## 1T-Sc₂CCl₂
diffusion Monte Carlo on cohesion (with LDA's fixed nodes) results
diffusion Monte Carlo cohesive energy: 5.28 eV per atom